DFT results

| compound | space group | system | functional | calculated E_g (direct) [eV] |
|---|---|---|---|---|
| copper zinc tin sulphide | I-4 | +3% axial strain in the [001] direction | GW (G0W0 from r²SCAN) | 0.842 |
| CoSbS₄ | C2/m | - | DFT-HSE06 | 1.582 |